First-principles data

| crystal | space group | system | functional | remark | result |
|---|---|---|---|---|---|
| rhombohedral tricalcium silicate | R3m, rhombohedral | substitutional As impurity at the O site (AsO) (site 1 of 9), 1 in 15 | PBE+D3(BJ) | doubtful: it includes the strain energy of another functional's geometry | energy of substitution 7.5 eV |
| KMnFeAs2 | Cmme | (110) surface, 7.3 Å film | PET-OMat-S (machine-learned potential) | - | surface energy γ 0.8 J m⁻² |
| KVH<sub>3</sub> | Pm-3m, cubic | substitutional Mo impurity at the vanadium site (Mo<sub>V</sub>), 1 in 8 | r2SCAN meta-GGA | - | total magnetic moment per cell 1 Bohr magnetons; largest on-site spin moment 2.647 Bohr magnetons |
| MgLiSn | F-43m | (110) surface, 4.5 Å film | GGA-PBEsol | - | mean nearest-neighbour (NN) spacing 2.831 Å; film thickness t from the outermost nuclear positions 3.441 Å; minimum nearest-neighbour distance 2.826 Å |
| Sn<sub>3</sub>SSe<sub>2</sub> | P-3m1, trigonal | neutral Sn antisite on the S site (SnS), 24-atom cell | DFT-LDA | - | calculated energy gap between occupied and unoccupied states 0.000 eV |
| manganese telluride (MnTe) | P6<sub>3</sub>/mmc, hexagonal | (11-20) surface plane, 4.2 Å film | GGA-PBE | not the ground state | DOS near E<sub>F</sub> (about ±0.4 eV) 0.770 states/eV per atom; spin polarization near E<sub>F</sub> 12.12 %; largest on-site spin moment 3.933 Bohr magnetons |
| Al<sub>2</sub>Cd | I4/mmm, tetragonal | (100) surface plane, 9.1 Å film | GGA-PBE | - | E<sub>vac</sub> − E<sub>F</sub> 3.9 eV |
| AlGaAs2 | P4/mmm | - | PET-OMat-S (machine-learned potential) | - | volume per atom 19 Å³ per atom |
| LuF3 | P-3m1 | (10-10) surface, 6.7 Å film | GGA-PBE | doubtful: it includes the strain energy of another functional's geometry | surface energy γ 0.2 J m⁻² |
| ordered Mg<sub>0.6</sub>Zn<sub>0.4</sub>O | I4/mmm, tetragonal | substitutional Bi impurity at the Mg site (BiMg) (site 1 of 2), 1 in 15 | PBE+D4 | doubtful: it includes the strain energy of another functional's geometry | energy of substitution 6.8 eV |
| Al<sub>2</sub>H<sub>3</sub>P<sub>3</sub>O<sub>9</sub> | P6<sub>3</sub>/m, hexagonal | substitutional F impurity at the O site (FO) (2-fold site), 1 in 18 | r2SCAN meta-GGA | doubtful: it includes the strain energy of another functional's geometry | energy of substitution 2.1 eV |
| ordered Ge<sub>0.2</sub>Si<sub>0.8</sub> | Cm, monoclinic | neutral vacant Ge site (VGe) (site 2 of 2), 30-atom cell | GGA-PBE | - | avg. 1NN radial relaxation around the defect (+ outward, − inward) -0.328 Å; maximum host-atom displacement 0.413 Å |